| crystal | system | method | remark | result |
|---|---|---|---|---|
| clean Ta(110) surface | C atom (in C2H4; bonded to 2 H and C, and to 2 Ta of the surface; one of 2 alike) of the adsorbed product of the step Et* → CH2=CH2* + H* (earlier: Et is adsorbed alone), areal coverage of 0.81 per square nanometer | r2SCAN+rVV10 | the product may have lower forms | distance from C to its nearest bonded H neighbour 1.10 Å; longest C–H bond length 1.14 Å; carbon–carbon bond length 1.53 Å; shortest C(adsorbate)–Ta(surface) bond length 2.24 Å; length of the longest bond from carbon to surface tantalum 2.43 Å; height along the surface normal, measured from the adsorbate-free slab's topmost heavy atom 1.8 Å |
| TiN(111), with a full layer of NH in the places of the next N | C atom (in C2H5Zn; bonded to 2 H, C and Zn) of the adsorbed product of the step N-H* + ZnEt2 → N-ZnEt* + C2H6, coverage 1.08 per nm² | r2SCAN+rVV10 | an idealized termination; the product may have lower forms | distance from C to its nearest bonded H neighbour 1.09 Å; longest C–H bond length 1.10 Å; carbon–carbon bond length 1.53 Å; C–Zn bond length 1.95 Å; height along the surface normal, measured from the adsorbate-free slab's topmost heavy atom 3.2 Å |
| clean m-HfO2(-111) | C atom (in C4H10Ga; bonded to 3 H and C; 2.2 Å above the adsorbate-free surface's top heavy atom) of the adsorbed product of the step GaEt3 → GaEt2* + Et*, areal coverage of 0.76 per square nanometer | r2SCAN+rVV10 | the product may have lower forms | distance from C to its nearest bonded H neighbour 1.09 Å; longest C–H bond length 1.10 Å; carbon–carbon bond length 1.53 Å |
| hydroxylated (0001) surface of α-Al2O3 with a bridging OH density of 15.3 nm⁻² | C atom (in C4H10AlO4; bonded to 3 H and Al) of the adsorbed product of the step O-AlMe(OiPr)* + O3 → O-AlMe(OCMe2-OOOH)* (earlier: AlMe2(OiPr) monomer binds at O-H and loses Me as CH4), areal coverage of 0.73 per square nanometer | r2SCAN+rVV10 | the product may have lower forms | distance from C to its nearest bonded H neighbour 1.09 Å; longest C–H bond length 1.10 Å; C–Al bond length 1.97 Å; height along the surface normal, measured from the adsorbate-free slab's topmost heavy atom 2.7 Å |
| OH-terminated α-cristobalite SiO2(101) bearing 4.9 single Si–OH groups per square nanometer | C atom (in C2H7NSSb; bonded to 3 H and N; one of 2 alike) of the adsorbed product of the step O-Sb(NMe2)2* + H2S → O-Sb(NMe2)(SH)* + HNMe2 (earlier: Sb(NMe2)3 binds at O-H and loses NMe2 as HNMe2), areal coverage of 0.61 per square nanometer | r2SCAN+rVV10 | the product may have lower forms | distance from C to its nearest bonded H neighbour 1.09 Å; longest C–H bond length 1.10 Å; C–N bond length 1.47 Å; height along the surface normal, measured from the adsorbate-free slab's topmost heavy atom 2.3 Å |
| bare Cu(111) | C atom (in C2H4; bonded to 2 H and C, and to Cu of the surface; one of 2 alike) of the adsorbed product of the step Et* → CH2=CH2* + H* (earlier: Et is adsorbed alone), coverage 1.14 per nm² | r2SCAN+rVV10 | the product may have lower forms | distance from C to its nearest bonded H neighbour 1.08 Å; longest C–H bond length 1.09 Å; carbon–carbon bond length 1.38 Å; d(C–Cu_surf) 2.19 Å; height along the surface normal, measured from the adsorbate-free slab's topmost heavy atom 2.3 Å |
| clean Ru(0001) surface | C atom (bonded to 3 H and C; one of 4 alike) of intact adsorbed SiH2(NEt2)2, areal coverage of 0.63 per square nanometer | r2SCAN+rVV10 | at best metastable, as a reacted form is lower | distance from C to its nearest bonded H neighbour 1.09 Å; longest C–H bond length 1.10 Å; carbon–carbon bond length 1.52 Å; height along the surface normal, measured from the adsorbate-free slab's topmost heavy atom 3.2 Å |
| clean Ir(111) surface | C atom (bonded to 2 H, and to 2 Ir of the surface) of intact adsorbed CH2, areal coverage of 0.98 per square nanometer | r2SCAN+rVV10 | at best metastable, as a reacted form is lower | distance from C to its nearest bonded H neighbour 1.09 Å; longest C–H bond length 1.10 Å; d(C–Ir_surf) 2.06 Å; height along the surface normal, measured from the adsorbate-free slab's topmost heavy atom 1.7 Å |
| clean Pt(111) surface | C atom (bonded to 3 H and C; one of 2 alike) of intact adsorbed iPrOH, areal coverage of 0.94 per square nanometer | r2SCAN+rVV10 | - | distance from C to its nearest bonded H neighbour 1.09 Å; longest C–H bond length 1.10 Å; carbon–carbon bond length 1.51 Å; height along the surface normal, measured from the adsorbate-free slab's topmost heavy atom 3.4 Å |
| clean AlN(10-10) | C atom (in C2H5; bonded to 3 H and C) of the adsorbed product of the step ZnEt2 → ZnEt* + Et*, areal coverage of 1.08 per square nanometer | r2SCAN+rVV10 | the product may have lower forms | distance from C to its nearest bonded H neighbour 1.10 Å; longest C–H bond length 1.11 Å; carbon–carbon bond length 1.54 Å; height along the surface normal, measured from the adsorbate-free slab's topmost heavy atom 2.4 Å |